First-principles data

Formula & Symmetry & System & Theory & Remark & Surface energy [J/m²] \\
\hline
InGeGaTe3 & P3m1 & (11-20) facet, 6.3 Å thick layer & WC & doubtful: it includes the strain energy of another functional's geometry & 0.45 \\
CaMnF6 & Fm-3m & (001) facet, 12.1 Å thick layer & r²SCAN & - & 0.34 \\
NiGeO3 & R-3 & (11-20) facet, 7.4 Å thick layer & rigid-ion Morse (force field) & - & 1.92 \\
RuNiCuAl2 & I4mm & (110) facet, 8.4 Å thick layer & HSE06 & doubtful: it includes the strain energy of another functional's geometry & 1.99 \\
CsSrSbBr6 & P312 & (11-20) facet, 3.8 Å thick layer & LDA & doubtful: it includes the strain energy of another functional's geometry & 0.28 \\
YCu2Zn & Pnma & (100) facet, 6.8 Å thick layer & r²SCAN+SOC & - & 1.48 \\
Ruddlesden-Popper Ba2SnO4 & I4/mmm & (100) surface, 4.2 Å film & PET-OMat-S (machine-learned potential) & - & 0.65 \\
SrRuIrSi2 & I-4m2 & (100) surface, 12.5 Å film & LDA & doubtful: it includes the strain energy of another functional's geometry & 2.04 \\
Au2Al & Cmc21 & (110) facet, 9.6 Å thick layer & r²SCAN & - & 0.98 \\
Co3Ag2Cu2 & R3m & (11-20) surface, 3.9 Å film & PBEsol & - & 1.75 \\
Ir2Si & Pnma & (010) surface, 4.0 Å film & r²SCAN+SOC & doubtful: it includes the strain energy of another functional's geometry & 2.38 \\
AgInS2 (silver indium sulfide) & Pmn21 & (100) facet, 10.3 Å thick layer & r²SCAN & - & 0.32 \\
YTiGe & I4/mmm & (100) facet, 6.0 Å thick layer & HSE06 & doubtful: it includes the strain energy of another functional's geometry & 1.70 \\
Au2Ag3 & R-3m & (10-11) surface, 9.9 Å film & PBEsol & - & 1.18 \\
SrCu4Sn2 & I4/mcm & (101) facet, 8.4 Å thick layer & HSE06 & doubtful: it includes the strain energy of another functional's geometry & 0.95 \\
FeCo3Pd3 & Imm2 & (010) facet, 7.1 Å thick layer & r²SCAN & - & 2.02 \\